BiIn3Te6 (space group R3m) by r2SCAN+rVV10 -> crystal density 6.837 g cm⁻³, average nearest-neighbour interatomic distance 2.965 Å, a-axis lattice constant 4.286 Å, cell parameter along the c axis 60.40 Å, mean distance d_avg of the 6 nearest atoms from the In site 3.015 Å
Hg4MgSe5 (space group R3m) by r²SCAN -> crystal density 7.023 g cm⁻³, average nearest-neighbour interatomic distance 2.647 Å, a-axis lattice constant 4.346 Å, cell parameter along the c axis 52.97 Å, mean distance d_avg of the 4 nearest atoms from the Hg site 2.672 Å
CP2Sr (space group R-3m) by r²SCAN -> crystal density 2.175 g cm⁻³, average nearest-neighbour interatomic distance 2.007 Å, a-axis lattice constant 4.889 Å, cell parameter along the c axis 17.87 Å, d_avg (P site to first-shell neighbours) 1.634 Å
F6PdSr (space group Fm-3m), +3% (001) biaxial strain by r²SCAN -> crystal density 3.042 g cm⁻³, average nearest-neighbour interatomic distance 1.975 Å, shortest bond length from F to its first coordination sphere 1.909 Å, maximum first-shell F–neighbour separation r_max 1.926 Å, perpendicular strain ε⊥ along the (001) normal -0.459 %
CdPb5Se3Te3 (space group P3m1) by GGA-PBEsol -> crystal density 6.690 g cm⁻³, average nearest-neighbour interatomic distance 2.985 Å, a-axis lattice constant 5.232 Å, cell parameter along the c axis 18.51 Å, mean distance d_avg of the 4 nearest atoms from the Pb site 3.039 Å
C3Ge2Pb5 (space group I-4m2) by GGA-PBEsol -> crystal density 8.685 g cm⁻³, average nearest-neighbour interatomic distance 2.437 Å, a-axis lattice constant 3.959 Å, cell parameter along the c axis 29.70 Å, d_avg (Pb site to first-shell neighbours) 2.425 Å
InRu3Si2 (space group P4/mmm) by r²SCAN -> crystal density 9.562 g cm⁻³, average nearest-neighbour interatomic distance 2.542 Å, a-axis lattice constant 2.942 Å, cell parameter along the c axis 9.515 Å, mean distance d_avg of the 14 nearest atoms from the In site 2.932 Å
Ti2NiB2 (space group Cmmm) by r²SCAN -> crystal density 5.592 g cm⁻³, average nearest-neighbour interatomic distance 2.083 Å, a-axis lattice constant 2.996 Å, b 10.70 Å, cell parameter along the c axis 3.263 Å, mean distance d_avg of the 2 nearest atoms from the Ni site 2.201 Å